We ran DFT (PBEsol) on Sr₄Cr₂C [I4₁/amd, #141] (remark: not the ground state) and found that its E_f is 0.8 eV per atom.

We ran SCAN on Ti₂PtAl₃ [P6₃/mmc, #194] (remark: doubtful: it includes the strain energy of another functional's geometry) and found that its E_f is -0.9 eV per atom.

When LaW₂Si₂C [P4/mmm, #123] is calculated with vdW-DF2, the E_f is -0.3 eV per atom.

We ran DFT (LDA) on Hf4C3O [R-3m] (remark: doubtful: it includes the strain energy of another functional's geometry) and found that its E_f is -1.5 eV per atom.

We ran DFT (r2SCAN) on TaZrAl₄ [F4̄3m, #216] and found that its E_f is -0.4 eV per atom.

When Mo₃WS₁₂ [Cm, #8] is calculated with vdW-DF-cx (remark: doubtful: it includes the strain energy of another functional's geometry), the E_f is -0.5 eV per atom.

When Pb3ZnSTe3 [R3m] is calculated with DFT (PBEsol), the E_f is -0.2 eV per atom.

When SrPd₃B [Imma, #74] is calculated with DFT (LDA) (remark: doubtful: it includes the strain energy of another functional's geometry), the E_f is -0.5 eV per atom.

When La₂AuCu [Pmc2₁, #26] is calculated with DFT (PBEsol), the E_f is -0.5 eV per atom.

When LaOs₂Cd₂C [P4/mmm, #123] is calculated with r²SCAN+SOC, the E_f is 0.1 eV per atom.

When La₄Ag₂CdGa [R3̄m, #166] is calculated with DFT (PBEsol), the E_f is -0.3 eV per atom.

We ran MS-PBEl on BaSrPb₄ [P2/m, #10] (remark: doubtful: it includes the strain energy of another functional's geometry) and found that its E_f is -0.5 eV per atom.

We ran BLYP on Sr2RuAlO6 [Fm-3m] (remark: not the ground state; doubtful: it includes the strain energy of another functional's geometry) and found that its E_f is -2.6 eV per atom.

We ran rev-vdW-DF2 on Ti₄S₃SeTe₄ [P3m1, #156] and found that its E_f is -0.9 eV per atom.

We ran DFT (r2SCAN) on Na₂MnTeO₆ [R3, #146] (spin-polarized, FM) and found that its E_f is -1.8 eV per atom.

When Ca₂AlNbO₆ [Fm3̄m, #225] is calculated with WC (remark: doubtful: it includes the strain energy of another functional's geometry), the E_f is -3.1 eV per atom.